Simulation summary

We ran HSE06+D3 on Cd2SeS (P3m1) and found that its theoretical Eg^dir is 1.78 eV, its density is 5.34 g cm⁻³ and its energy above the convex hull of competing phases is 8 meV per atom. When Zr2N2S (P6_3/mmc) is calculated with AMSET without the carriers' screening of phonons (r2SCAN's bands fitted to HSE06's, with spin-orbit coupling), the POP share of the total electron scattering rate at 600 K (pure crystal) is 99 %, the ratio of the maximum n-type power factor along the best axis to the worst-axis power factor at the same carrier concentration (AMSET, 600 K) is 3.6, the peak n-type thermoelectric power factor S²σ at 600 K along the most favorable axis, from AMSET is 12.5 μW/(cm K²), the electrical conductivity σ calculated with AMSET for 10¹⁹ cm⁻³ electron doping at 600 K is 64 S/cm and the μe (n = 10¹⁹ cm⁻³, 600 K, AMSET) is 40 cm2/V·s. We ran r2SCAN+rVV10 on the (01-18) surface of Bi2TeSe2 (R3m) and found that its specific surface energy is 0.40 J m⁻². We ran r²SCAN on Ni12Ho2Ge7 (P-6) and found that its formation enthalpy is -0.48 eV per atom. We ran HSE on SrBa5O6 (C2/m) and found that its theoretical Eg^dir is 3.48 eV. We ran r2SCAN+rVV10 on PbY2Te (I4_1/amd) and found that its phonon mean free path at 50% cumulative lattice thermal conductivity at 300 K (BTE, r2SCAN) is 51.3 nm and its Γ_4ph/Γ_total of heat-carrying phonons at 300 K (r2SCAN, BTE) is 10.7 %. When Pr2NiMnO6 (P21/c) is calculated with HSE06, on the structure from r2SCAN+U, the ε∞ is 5.66. When Sc4Ge3O12 (P-1) is calculated with r²SCAN, the magnetization M is 0.00 μB/atom. When the GaPd2Pr(100) surface (Pnma) is calculated with r²SCAN, the specific surface energy is 1.26 J m⁻². We ran r²SCAN on Tc2VSi (Fm-3m) and found that its magnetization M is 0.00 μB/atom. When the (001) surface of Sr2NbO4 (I4/mmm) is calculated with r²SCAN, the specific surface energy is 0.85 J m⁻². When P4S3 (Pnma) is calculated with r2SCAN+rVV10, the bulk modulus B0 is 11 GPa. When P4S3 (α, Pnma) is measured, the bulk modulus is 5.9 GPa (298 K, isothermal). We ran r²SCAN on AlFeEr (Amm2) and found that its formation enthalpy is -0.31 eV per atom. We ran Boltzmann equation in PET-MAD, on a structure that the potential relaxed and DFT didn't on ZnMg2S3 (Cmc2_1) (temperature: 300) and found that its orientationally averaged κph at T = 300 K from the BTE with MLIP force constants is 15.44 W/mK, its lattice thermal conductivity along the most conductive direction at 300 K from the Boltzmann transport equation with a machine-learned potential is 16.88 W/mK, its lattice thermal conductivity along the least conductive direction at 300 K (BTE, machine-learned potential) is 14.48 W/mK, its lattice thermal conductivity anisotropy ratio κ_max/κ_min at 300 K (BTE, machine-learned potential) is 1.17, its Tr(κL)/3 of the isotope-pure crystal at 300 K from the phonon Boltzmann equation with an ML interatomic potential is 16.22 W/mK and its mean ratio of phonon linewidth to phonon frequency at 300 K from the Boltzmann equation with MLIP force constants is 0.79 %. We ran HSE on CdAg2SiSeS3 (Pc) and found that its theoretical Eg^dir is 2.41 eV. We ran r²SCAN on the Co8Mn3Si5(211) surface (Pm-3m) and found that its specific surface energy is 2.55 J m⁻². We ran r²SCAN on the GaTi5Sb3(11-20) surface (P6_3/mcm) and found that its E_vac − EF is 3.96 eV. When CaGe(BO3)2 (R-3) is calculated with HSE, the theoretical Eg^dir is 6.94 eV. When MnNi5 (Cmmm) is calculated with GGA-PBEsol, the mean spin polarisation of the phonon-limited current is 64 %, the largest phonon-limited transport spin polarisation along any direction is 72 %, the magnitude of the average transport spin polarization (electron–phonon scattering only) is 64 % and the electrical resistivity due to phonon scattering at 300 K along the least resistive direction is 4.98 μΩ cm. When Mn2Cu3Sr4O4Se4 (Ibam) is calculated with PBEsol+DMFT at 600 K, paramagnetic, with an assumed rate for phonons (remark: sensitive to the assumed scattering), the DFT+DMFT thermopower S(600 K) is 32.9 μV K⁻¹. We ran r²SCAN on the IrFeO4(310) surface (I4_1md) and found that its specific surface energy is 1.51 J m⁻². We ran r2SCAN+rVV10 on Sc2CO (R-3m) and found that its density is 4.12 g cm⁻³, its energy above the convex hull of competing phases is 22 meV per atom, its cohesive energy is 6.92 eV per atom and its DOS(EF) is 0.03 per eV per atom. When hexagonal La(OH)3 (P63/m) is calculated with r²SCAN, the magnetization M is 0.00 μB/atom. When cubic Hf3N4 (I-43d) is calculated with HSE, the HSE06 conduction-band complexity factor is 1.9, the smallest principal electron effective mass (HSE06) is 0.41 m_0, the effective mass m* of electrons along the axis of largest mass from the HSE06 hybrid functional is 0.41 m_0, the minimum vertical separation between the two lowest conduction bands near the CBM (HSE06) is 0.00 eV, the assured n-type complexity factor calculated with the HSE06 hybrid functional is 1.9 and the assured electron density-of-states effective mass (HSE06) is 0.63 m_0. When NdLiOTe (P4/nmm) is calculated with r2SCAN+rVV10, the formation enthalpy is -2.44 eV per atom. We ran r2SCAN's bands fitted to HSE06's (with spin-orbit coupling) on La6WO12 (R-3) and found that its electronic band gap used (HSE06 hybrid functional, spin-orbit effects included) is 4.63 eV. We ran r²SCAN on TlYTe2 (R-3m) (temperature: 900, carriers: electrons, doping: 19) and found that its electron drift mobility along the second-best axis at T = 900 K from AMSET is 7 cm2/V·s, its POP share of the total electron scattering rate at 900 K (pure crystal) is 97 %, its 1/τ_POP (electrons, pure crystal, 900 K) is 456.6 per ps, its μe (n = 10¹⁹ cm⁻³, 900 K, AMSET) is 5 cm2/V·s, its electrical conductivity σ calculated with AMSET for 10¹⁹ cm⁻³ electron doping at 900 K is 8 S/cm and its peak n-type thermoelectric power factor S²σ at 900 K along the most favorable axis, from AMSET is 23.2 μW/(cm K²). We ran r²SCAN on the Nb3Sb(100) surface (Pm-3n) and found that its E_vac − EF is 3.76 eV. When Cu6GdO8I (Fm-3m) (temperature: 300) is calculated with GGA-PBEsol, the proportion of heat-carrying phonon scattering caused by 4-phonon interactions at 300 K (Peierls-Boltzmann equation, DFT-PBEsol) is 6.0 % and the MFP above which phonons contribute half of κL at 300 K from the Boltzmann transport equation with PBEsol is 66.6 nm. When Cd2Ge2AsP3 (C2) is calculated with r2SCAN+rVV10, the magnetization M is 0.00 μB/atom. We ran r2SCAN+rVV10 on Pt3La4Te (P6_3/mmc) and found that its shear modulus is 30 GPa and its Young modulus is 79 GPa. We ran r²SCAN on La2Pd15Au2 (R-3m) and found that its magnetization M is 0.00 μB/atom.